Simulation summary

Mo2 Pt2 Se7 Te1 (space group P3m1)
functional: MS0
calculated bandgap: 0.00 eV

C16H8N2 (space group P-1)
functional: HSE06+D3
distance from nitrogen to the furthest atom in its first coordination sphere: 1.157 Å

CrNbZn4 (space group F-43m)
functional: PET-OMat-S (machine-learned potential)
E_form: 0.03 eV atom⁻¹

Co2 Rb1 Se2 (space group I4/mmm), lattice fixed to that of CsCo2Se2
functional: PBEsol+SOC
net spin moment: 0.39 μB per atom

S2 Ta1, two-dimensional crystal
functional: rev-vdW-DF2
remark: without LO-TO splitting
top zone-centre optical mode: 369 cm⁻¹

AgPd5AlGa (space group I4mm)
functional: PET-OMat-S (machine-learned potential)
G_Hill: 44.53 GPa
Young's modulus E in the Hill approximation: 120.6 GPa
elastic tensor component C11: 196.6 GPa
elastic tensor component C12: 93.74 GPa
elastic tensor component C13: 124.7 GPa
elastic tensor component C33: 164.0 GPa

BaIrPb (space group P4/nmm), at 2 GPa
functional: PBEsol
DOS within ~0.2 eV of EF: 0.701 states/eV per atom

Ca1 Co4 Mg1 (space group F-43m), uniaxially strained by +0.75% along [001]
functional: PET-OMat-S (machine-learned potential)
cell volume per atom: 14.6 A^3/atom

In4 La3 Y1 (space group P4/mmm)
functional: HSE06
DOS within ~0.2 eV of EF: 0.324 states/eV per atom

Al3 As5 Ga2 (space group Cm)
functional: GFN1-xTB (tight binding)
G_Hill: 28.89 GPa
Young's modulus E in the Hill approximation: 75.07 GPa
νH: 0.299
empirically predicted hardness HV: 4.362 GPa
longitudinal wave velocity of the polycrystalline aggregate: 4.802 km s⁻¹
speed of sound (shear waves, polycrystal): 2.570 km s⁻¹

O4 Sc1 Ta1 (space group Cmmm)
functional: SevenNet-0 (machine-learned potential)
remark: without LO-TO splitting
top zone-centre optical mode: 764 cm⁻¹

Ag1 Cu4 Ga2 Li1 S8 (space group Amm2), at a pressure of 10 GPa
functional: optPBE-vdW
DOS within ~0.4 eV of EF: 0.597 states/eV per atom

Ca1 P4 Sc2 Ti1 (space group P2/m)
functional: r2SCAN
crystallographic density Dx: 3.287 g/cm^3
average nearest-neighbour interatomic distance: 2.626 Å
lattice constant a: 6.496 Å
unit cell dimension b: 3.762 Å
cell length c: 6.593 Å
β (conventional cell): 108.9 degrees

Mn1 Pt2 Zr1 (space group I-4m2), magnetic configuration: parallel
functional: HLE17
DOS within ~0.4 eV of EF: 0.545 states/eV per atom
spin polarisation in the vicinity of the Fermi level: -44.62 %
maximum local spin moment: 4.003 μB

Al1 Co1 Li1 Nb1 (space group P-43m)
functional: PBEsol
DOS within ~0.4 eV of EF: 0.540 states/eV per atom
relative energy vs. F-43m ordering: 183.2 meV/atom

B1 Li1 Se2 (space group I-42d)
functional: PBEsol
reciprocal of the direction-averaged inverse hole effective mass: 0.362 m_0
G_Hill: 27.72 GPa
Young's modulus E in the Hill approximation: 71.70 GPa
elastic tensor component C11: 106.2 GPa
elastic tensor component C12: 27.58 GPa

Ag1 Cu5 Se1 (space group P4/mmm)
functional: optB88-vdW
remark: doubtful: it includes the strain energy of another functional's geometry
E_form: 0.08 eV atom⁻¹

As1 Ni1 V1 (space group Pnma)
functional: optB88-vdW
DOS within ~0.4 eV of EF: 0.902 states/eV per atom

Mn1 S1 (space group P42/mnm), lattice fixed to that of CdS
functional: HSE06
calculated bandgap: 2.15 eV

Au1 La2 Li1 O2 Te2 (space group P-4m2), lattice fixed to that of LiLa2AuO2Se2
functional: HSE06
calculated bandgap: 2.22 eV

Cu1 O1 (space group C2/m)
functional: PBEsol
DOS within ~0.2 eV of EF: 0.522 states/eV per atom
average vF: 2.589 10⁵ m/s

Al2 As1 In3 N4 (space group Imm2)
functional: PBEsol
DOS within ~0.2 eV of EF: 0.082 states/eV per atom

Co1 Mo4 Ni1 Ru6 (space group Cm), uniaxially strained by +1.5% along [001]
functional: HSE06
calculated bandgap: 0.00 eV

Zr3PdNiCuAl3 (space group P-6), +1.5% biaxial strain in the (11-20) plane, other dimensions held
functional: WC
calculated bandgap: 0.00 eV